Calculations on NaCaB5O6(OH)6·5H2O in P-1 with revPBE yield an elastic constant C33 of 40.6 GPa, an elastic constant C44 of 12.7 GPa and an elastic constant C66 of 10.3 GPa.

With r2SCAN0, we obtain for Re2C in P63/mmc an elastic constant C33 of 1104 GPa, an elastic constant C44 of 302 GPa and an elastic constant C66 of 291 GPa.

Calculations on zirconium tin carbide MAX phase with RPBE yield an elastic constant C33 of 216 GPa, an elastic constant C44 of 83.8 GPa and an elastic constant C66 of 78.9 GPa.

With revPBE, we obtain for chalcopyrite copper gallium selenide an elastic constant C33 of 78.0 GPa, an elastic constant C44 of 37.6 GPa and an elastic constant C66 of 37.8 GPa.

With vdW-DF-cx, we obtain for Nb4AlC3 in P63/mmc an elastic constant C33 of 358 GPa, an elastic constant C44 of 169 GPa and an elastic constant C66 of 156 GPa.

Calculations on AuGa2 in Fm-3m, cubic with vdW-DF2 yield an elastic constant C33 of 38.9 GPa, an elastic constant C44 of 9.5 GPa and an elastic constant C66 of 9.5 GPa.

With r2SCAN meta-GGA, we obtain for BeAl2O4 in Pnma an elastic constant C33 of 533 GPa, an elastic constant C44 of 150 GPa and an elastic constant C66 of 148 GPa.

With PBE0, we obtain for Si2ON2 in Cmc21 an elastic constant C33 of 338 GPa, an elastic constant C44 of 144 GPa and an elastic constant C66 of 79.9 GPa.